Simulation summary

## C_i near the SiO2/4H-SiC(1-100) interface, at a depth of 5.1 Å in amorphous SiO2 from interface 2, first shell of 1 O + 1 Si for defect charge +2 and 1 O + 2 Si for -2
HSE06 hybrid DFT results
remark: one site in one model; its depth differs with its charge
total spin magnetisation in charge state -2: 0.00 μB
minimum bond length at the C atom (C–O bond), charge state -2: 1.448 Å
intrinsic atomic orbital charge, C atom, q = -2: -0.82 e